(11-20)-oriented wurtzite MgS surface [P63mc], t_film = 18.1 Å
functional: PBEsol
specific surface energy: 0.6 J/m^2

(11-20)-oriented PbS surface [P63/mmc], t_film = 10.2 Å
functional: LDA
remark: doubtful: it includes the strain energy of another functional's geometry
specific surface energy: 0.6 J/m^2